compound & symmetry & theory & electrons per atom (filled shells, Cu 3d) & band centre from the Fermi level (filled shells, Cu 3d) [eV] & electrons per atom (filled shells, Zn 3d) & band centre from the Fermi level (filled shells, Zn 3d) [eV] \\
\hline
CaCu6Zn6 & Immm & r²SCAN & 9.8 & -3.29 & 10 & -7.60 \\